Computed values

Calculations on Ti3MoNi2 in P4/mmm with DFT-PBEsol yield a bulk modulus of 173 GPa. With MACE-MPA-0 (machine-learned potential), we obtain for Mo12Rh3Pb in Fm-3 a bulk modulus of 233 GPa. With MACE-MPA-0 (machine-learned potential), we obtain for Fe2Co2Ni in R3m a bulk modulus of 153 GPa. With PET-OMat-S (machine-learned potential), we obtain for TiNbMoCo in Imm2 a bulk modulus of 171 GPa.